Simulation summary

Crystal  Space group  Case  Method  Result  expt.
BSi2As  I-42d, tetragonal  (001) plane strained biaxially by +0.75%  DFT-HSE06  lattice constant a 5.109 Å; lattice constant c 9.973 Å; density 3.620 g/cm³; mean distance to the nearest neighbour 2.119 Å; shortest distance from As to its first shell of neighbours 2.392 Å; longest distance from As to its first shell of neighbours 2.392 Å  -
CuGaSe2 (copper gallium selenide)  I-42m, tetragonal  -  MGGAC  calculated band gap 1.83 eV  CuGaSe2 (chalcopyrite, I-42d): band gap = 1.72 eV
BaCF  C2/m, monoclinic  (001) plane strained biaxially by +1.2%  DFT-PBEsol  static dielectric constant 9.3  -
Si5Ge  P3m1, trigonal  -  PET-OMAD-S (machine-learned potential)  formation energy 0.01 eV/atom  -